Computed values

Calculations on the CH3OH* + I* → CH3O* + HI* step on the (110) surface of Mo with rev-vdW-DF2 yield an O–H distance in the transition state, breaking bond of 1.95 angstrom, a transition-state H–I distance for the bond being formed of 1.72 angstrom, an imaginary frequency of the transition state (magnitude, rigid slab) of 359 cm^-1, a net adsorbate charge at the transition state from Bader analysis of -0.67 e and a ΔZPE‡ (forward) of -0.18 eV.